Calculated properties

r²SCAN+rVV10 predicts that a 3-atom Bi cluster on bare CoSi₂(111), ending in a Si-Co-Si trilayer (lowest-energy 3D or upright configuration) has a smallest Bi-Bi separation within the cluster of 2.98 Å, a shortest bond length to surface Si of 2.66 Å, a total Bader charge of the cluster of 0.44 e, a cluster net spin magnetic moment from Hirshfeld analysis of 0.7 Bohr magnetons and a cluster–substrate binding energy excluding the relaxation of the detached cluster (positive = bound) of 5.17 eV.
PBEsol predicts that a cluster of 6 Bi atoms on the clean β-Mo₂N(001) surface (lowest-energy 3D or upright configuration) has a smallest Bi-Bi separation within the cluster of 2.88 Å, a shortest bond length to surface Mo of 2.93 Å, a total Bader charge of the cluster of -0.73 e, a cluster net spin magnetic moment from Hirshfeld analysis of 0.0 Bohr magnetons and a cluster–substrate binding energy excluding the relaxation of the detached cluster (positive = bound) of 13.11 eV.